When a (11-20) slab of Co3Pd3Ni (space group R3m) (6.5 Å film) is calculated with vdW-DF2, the net magnetic moment μ is 1.01 μ_B/atom.
When a (100) slab of Ba2CrO3F (space group P4/nmm) (9.8 Å film) is calculated with r2SCAN+rVV10, the net magnetic moment μ is 0.43 μ_B/atom.
We ran HSE06 hybrid DFT on SrCrMn2F8 (space group Cmmm) (remark: not the ground state) and found that its net magnetic moment μ is 1.17 μ_B/atom.
When a (100) film of Rh2Ge (about 11 Å thick, with Co for the outermost Rh) is calculated with WC, the net magnetic moment μ is 0.18 μ_B/atom.
We ran r2SCAN meta-GGA on a film with its surfaces parallel to the (010) planes of ScTiGe4 (about 9 Å thick (on the ordered crystal's own axes), with La for the outermost Sc) and found that its net magnetic moment μ is 0.07 μ_B/atom.
When a 2D sheet of Mn2GeI6 (space group P-31m) (1 layer) is calculated with DFT-LDA (remark: not the ground state), the net magnetic moment μ is 1.11 μ_B/atom.
When Mn3Fe9Co2Ni (space group Cm) is calculated with HSEsol, the net magnetic moment μ is 2.67 μ_B/atom.
We ran WC on a (10-11) slab of MgCoO3 (space group R-3) (8.1 Å film) and found that its net magnetic moment μ is 0.40 μ_B/atom.
We ran GGA-PBEsol on Sm2O3 (space group P-3m1) and found that its net magnetic moment μ is 2.00 μ_B/atom.
We ran HSE06 hybrid DFT on a (11-20) slab of Na3SmBr6 (space group R-3) (3.7 Å film) and found that its net magnetic moment μ is 0.50 μ_B/atom.
When a (110) slab of B1 PuTe (8.7 Å film) is calculated with GGA-PBEsol, the net magnetic moment μ is 2.98 μ_B/atom.
When a (110) slab of Co4NiIn5 (space group P4/mmm) (8.7 Å film) is calculated with HSE12, the net magnetic moment μ is 0.72 μ_B/atom.